Within r²SCAN + SOC, electrons in BaPtO2 [Cmcm] (remark: The undoped crystal's own electrons and holes change the coefficient by 10 μV/K or more up to 10¹⁸ per cm³ at 900 K, and the second set's often at heavier doping and lower temperature too. Those values hang on the gap, and on giving electrons and holes the same relaxation time. r2SCAN usually makes a gap too narrow. HSE06 gives these bands a gap of 1.85 eV) is found to have a (PF/τ)_max (300 K) of 9.0 ×10¹⁰ W/(m K² s), a (PF/τ)_max (600 K) of 22 ×10¹⁰ W/(m K² s) and a (PF/τ)_max (900 K) of 36 ×10¹⁰ W/(m K² s).
Negative charge carriers (e⁻) in monoclinic Pb$_{2}$HgO$_{2}$Cl$_{2}$ [C2/m, monoclinic] was studied in r²SCAN + SOC, where its (PF/τ)_max (300 K) equals 9.2 ×10¹⁰ W/(m K² s), its (PF/τ)_max (600 K) equals 26 ×10¹⁰ W/(m K² s) and its (PF/τ)_max (900 K) equals 41 ×10¹⁰ W/(m K² s).